DFT results

## Li jump along Si(0)-Si(II)-O in model B of the Si(001)–SiO2 interface with a strain of +1.0% and a net charge of +1 (entry no. 33, Si-Si distance 2.37 Å, Si-O-Si angle 143°)
PET-MAD (a learned potential) results
formation energy relative to the equally charged host, with the atom's chemical potential taken in crystalline Si: -0.128 eV
final-state energy relative to the initial state of the hop: -1.42 eV

## fluorine (q = -1) diffusing along Si³⁺–O–Si⁴⁺ bridge 22 (bond angle 141°) in SiO2/Si(111) interface model A at a strain of -2.4%
HSE06 (VASP, on relaxed structures) results
formation energy relative to the equally charged host, with the atom's chemical potential taken in crystalline Si: -3.04 eV
final-state energy relative to the initial state of the hop: 0.795 eV

## single Na atom moving along the O–Si⁴⁺–O linkage around site no. 15 (θ(Si–O–Si) = 143°, 135°) at the model B Si(001)–SiO2 interface with -1.5% applied strain and a total charge of +1
DFT-HSE06 results
formation energy relative to the equally charged host, with the atom's chemical potential taken in crystalline Si: -3.37 eV
final-state energy relative to the initial state of the hop: -1.11 eV
diffusion barrier: 0.0411 eV

## B hopping along Si²⁺-O-Ge(for Si⁴⁺) at a Si(001)/SiO2 interface, model B (across 21: Si-O-Si 150°) with charge +1
PET-MAD (a learned potential) results
formation energy relative to the equally charged host, with the atom's chemical potential taken in crystalline Si: 2.87 eV
final-state energy relative to the initial state of the hop: -1.04 eV